Simulation summary

SevenNet-l3i5+D3(BJ) (machine-learned potential) gives tetragonal Cu5FCl4 (No. 139) a lowest optical-branch frequency at the BZ center (negative for an imaginary mode) of -130.3 cm-1.
SOGGA gives tetragonal Ti2IrPtNi2Tl2 (No. 115) a ΔEf of -0.2 eV per atom.